| crystal | case | functional | remark | log10 of the Eyring rate constant per bond (s⁻¹) at 80 °C and 1 M preassociated etchant |
|---|---|---|---|---|
| aqueous Si-N scission of Si(NHSiH3)(NH2)2-NH2 (SiN cluster model) by 2 HF | 3 additional explicit water molecules, 1 M preassociated etchant, associative pathway | PBE0-D3(BJ)/SMD//B3LYP-D4 | this method missed its lab check; the change with temperature is unreliable; ωB97M-V's Si-N barriers are far below those from measured etch rates | 5.9 |